DFT results

Compound  System  Theory  Remark  Result
amorphous InGaZnO_x (In/Ga/Zn molar ratio 2/1/1)  O atom (bonded to 2 In and 1 Zn at 1.91 to 2.11 Å), defect-free quenched configuration #2  r2SCAN  such values missed their lab check; a learned potential made the glass  ¹⁷O quadrupolar coupling constant C_Q 4.39 MHz; EFG asymmetry parameter η 0.28
a-InGaZnO₄ (low density, 4.75 g/cc)  O atom (bonded to 4 Zn; 3.74 Å from the defect) at an O vacancy (charge +2; the missing O was bonded to 1 In and 3 Zn; nearest metals In at 2.0 Å, Zn at 2.0 Å, Zn at 2.3 Å, Zn at 3.1 Å and Zn at 3.2 Å)  HSE06 on r2SCAN geometries  such values missed their lab check; a learned potential made the glass  ¹⁷O quadrupolar coupling constant C_Q -2.18 MHz
amorphous InGaZnO_x (In/Ga/Zn molar ratio 2/1/2)  O atom (bonded to 2 In and 2 Zn; 3.51 Å from the defect) at an O vacancy holding one H (charge +1; as H on metal; the missing O was bonded to 2 In and 2 Zn; nearest metals Zn at 1.8 Å, Zn at 1.9 Å, In at 2.2 Å, In at 2.6 Å and Ga at 3.4 Å)  r2SCAN  such values missed their lab check; a learned potential made the glass  ¹⁷O quadrupolar coupling constant C_Q -1.07 MHz; EFG asymmetry parameter η 0.88
amorphous InGaZnO_x (In/Ga/Zn molar ratio 1/1/2)  O atom (bonded to 1 In, 1 Ga and 2 Zn; to 1 In, 1 Ga and 1 Zn without the defect; 3.84 Å from the defect) at interstitial H (charge +1; as a hydroxyl; nearest metals Zn at 2.3 Å, Zn at 2.5 Å, Ga at 2.5 Å, In at 2.9 Å and Ga at 3.0 Å)  r2SCAN  such values missed their lab check; a learned potential made the glass  ¹⁷O quadrupolar coupling constant C_Q 2.34 MHz; EFG asymmetry parameter η 0.73
amorphous In2O3  O atom (bonded to 4 In at 2.17 to 2.36 Å), defect-free, quenched sample 4  HSE06 on r2SCAN geometries  such values missed their lab check; a learned potential made the glass  ¹⁷O quadrupolar coupling constant C_Q 2.71 MHz
amorphous InGaZnO_x (In/Ga/Zn molar ratio 1/3/2)  O atom (bonded to 2 Ga and 1 Zn at 1.79 to 2.05 Å), defect-free quenched configuration #1  HSE06 on r2SCAN geometries  such values missed their lab check; a learned potential made the glass; the sign means little, as η is near 1  ¹⁷O quadrupolar coupling constant C_Q -5.51 MHz
amorphous InGaZnO_x (In/Ga/Zn molar ratio 4/1/1)  O atom (bonded to 1 In, 1 Ga and 1 Zn; to 2 In and 1 Ga without the defect; 4.00 Å from the defect) at an O vacancy holding one H (charge -1; as H on metal; the missing O was bonded to 2 In, 1 Ga and 1 Zn; nearest metals Zn at 1.8 Å, In at 1.8 Å, Zn at 2.5 Å, In at 2.7 Å and In at 3.5 Å)  HSE06 on r2SCAN geometries  such values missed their lab check; a learned potential made the glass; it may ionize in a larger cell; metals trap two of the electrons, and in HSE06 such forms are almost never as stable as charge +1  ¹⁷O quadrupolar coupling constant C_Q 5.12 MHz
amorphous InGaZnO_x (In/Ga/Zn molar ratio 5/1/6)  O atom (bonded to 2 In and 2 Zn; 3.40 Å from the defect) at interstitial H (charge +1; as a hydroxyl; nearest metals Zn at 2.5 Å, In at 2.5 Å, Ga at 2.6 Å, Zn at 2.7 Å and Zn at 3.0 Å)  HSE06 on r2SCAN geometries  such values missed their lab check; a learned potential made the glass; includes a lasting rearrangement of the glass  ¹⁷O quadrupolar coupling constant C_Q -1.62 MHz